Calculated properties

crystal, case, functional, remark, result
bare RuAl(110), "N atom (bonded to 2 C and Zr, and to Ru of the surface; one of 2 alike) of intact adsorbed Zr(NMe2)4, coverage 1.00 per nm²", RPBE ΔSCF on r2SCAN+rVV10 geometries, "its lab check passed, but had no case like this", "core-level N 1s binding energy (from the Fermi level, calibrated to one measured line) 398.49 eV"
N(CH3)2 adsorbed on Cu(111), -, RPBE//rev-vdW-DF2, the same calculation in rev-vdW-DF2 missed its lab check, "formation energy (against CH4(g), NH3(g) and H2(g)) 3.16 eV"
reaction MnI₃(g) → MnI₂(g) + I(g), -, PBE0-D3(BJ)//ωB97X-D3(BJ), not checked against measurements, bond dissociation energy at 0 K 0.92 eV
an extra Mg atom in amorphous AlN, "charge 0, mean over cells' lowest sites", r2SCAN, not checked against measurements; a learned potential made the glass, solution energy (against bulk Mg) 0.82 eV; solution energy (against a free Mg atom) -0.89 eV